crystal; space group; theory; direct absorption edge (α = 1 μm⁻¹) [eV]; calculated blueshift of the absorption onset from the bandgap [eV]; direct absorption edge (α = 10 μm⁻¹) [eV]; absorption coefficient at 589 nm from direct transitions [per μm]; ideal solar conversion efficiency of a 0.5 micron thick PV cell without phonon-assisted absorption [%]
K1 Na1 S2 Zn1; C2/c; r2SCAN+rVV10 shifted to the HSE06 gap; 3.59; 0.07; 4.61; 0.00; 0.9